At the r2SCAN level, the (221) surface of PuOsB4 in Cmmm (ending in 2 B over B) shows a mean in-plane tensile surface stress of 2.8 N/m.
According to r2SCAN, the (10$\bar{1}$0) surface plane of YMgZn in P$\bar{6}$2m (top layer Y, then Zn) has a mean in-plane tensile surface stress of 0.2 N/m.
According to r2SCAN, the (112) surface plane of Rh$_{2}$CoSn in I4/mmm (top layer Rh$_{2}$CoSn, then Rh$_{2}$CoSn) has a mean in-plane tensile surface stress of 3.2 N/m.
At the r2SCAN level, the (0001) surface plane of ScMgAu$_{2}$Zn$_{2}$ in P$\bar{3}$m1 (top layer a half-occupied layer of Mg, then AuZn) shows a mean in-plane tensile surface stress of 0.6 N/m.
According to r2SCAN, the (101) surface plane of YCu$_{2}$ in Imma (top layer 2 Cu, then Y) has a mean in-plane tensile surface stress of -0.1 N/m.
According to r2SCAN, the (31$\bar{1}$) surface plane of La$_{2}$N$_{2}$Se in C2/c (top layer N, then La) has a mean in-plane tensile surface stress of 1.3 N/m.
At the r2SCAN level, the (103) surface plane of CaLa$_{2}$Ag$_{3}$ in P4/mmm (top layer CaLa$_{2}$Ag$_{3}$, then CaLa$_{2}$Ag$_{3}$) shows a mean in-plane tensile surface stress of 0.9 N/m.
At the r2SCAN level, the (001) surface of RuPdAl2 in P4/mmm (ending in half a plane of Pd over Al) shows a mean in-plane tensile surface stress of 1.4 N/m.
At the r2SCAN level, the (010) surface plane of Zr$_{3}$Fe$_{2}$Si$_{3}$ in Cmcm (top layer 2 Zr, then 2 Si) shows a mean in-plane tensile surface stress of 1.0 N/m.
According to r2SCAN+U, the (0001) surface of BaNi2(AsO4)2 in R-3 (ending in half a plane of Ba over O) has a mean in-plane tensile surface stress of -0.3 N/m.
At the r2SCAN level, the (010) surface plane of orthorhombic bismuth orthotantalate (top layer a half-occupied layer of Bi, then O) shows a mean in-plane tensile surface stress of -0.5 N/m.
According to r2SCAN, the (110) surface of Ho2CdGe2 in P4/mbm (ending in half a plane of Cd over Ho) has a mean in-plane tensile surface stress of 1.1 N/m.
At the r2SCAN level, the (001) surface plane of α-dizirconium oxide phosphate (top layer ZrO$_{3}$, then OP) shows a mean in-plane tensile surface stress of 0.8 N/m.
At the r2SCAN+rVV10 level, the (31$\bar{2}$) surface plane of SbSe$_{2}$ in C2/m (top layer Se, then Se, Se and SbSe) shows a mean in-plane tensile surface stress of -0.2 N/m.
According to r2SCAN, the (010) surface of BaPd2S4 in P21/m (ending in half a plane of PdS2 over BaPdS2) has a mean in-plane tensile surface stress of 0.4 N/m.
According to r2SCAN, the (100) surface plane of SrCa$_{2}$YS$_{4}$ in P2/m (top layer a half-occupied layer of Ca, then 2 S) has a mean in-plane tensile surface stress of -0.4 N/m.
According to r2SCAN, the (010) surface plane of Sr$_{6}$Zn$_{2}$N in P2$_{1}$/c (top layer Sr, then Sr and Zn) has a mean in-plane tensile surface stress of 0.5 N/m.
At the r2SCAN level, the (001) surface plane of protactinium diphosphide (PaP$_{2}$) in P4/nmm (top layer P, then Pa) shows a mean in-plane tensile surface stress of 3.1 N/m.
According to r2SCAN+rVV10, the (01-12) surface of Bi2Se in P-3m1 (ending in Bi over Bi and Se) has a mean in-plane tensile surface stress of 0.4 N/m.
According to r2SCAN+rVV10, the (010) surface of Hg3CdTe4 in Pmn21 (ending in Hg2Te2 over HgCdTe2) has a mean in-plane tensile surface stress of 0.3 N/m.
According to r2SCAN+rVV10, the (100) surface plane of SrSnP in P4/nmm (top layer a half-occupied layer of SrSnP, then SrSnP) has a mean in-plane tensile surface stress of 0.3 N/m.
According to r2SCAN, the (100) surface of ErPdSn in Pnma (ending in Er over PdSn) has a mean in-plane tensile surface stress of 0.5 N/m.
At the r2SCAN level, the (101) surface of Pt3Al in I4/mcm (ending in Pt over PtAl) shows a mean in-plane tensile surface stress of 2.9 N/m.
According to r2SCAN+rVV10, the (001) surface plane of SrZnSb$_{2}$ in Pnma (top layer SrZnSb$_{2}$, then SrZnSb$_{2}$) has a mean in-plane tensile surface stress of 0.5 N/m.